DFT results

compound & space group & method & refractive index n along [100] at λ = 589 nm & n_b(589 nm) & refractive index for 589 nm light polarised parallel to the c-axis \\
\hline
CsFeBr4 & Pnma & r²SCAN+U+rVV10 shifted to the HSE06 gap & 1.95 & 1.92 & 1.94 \\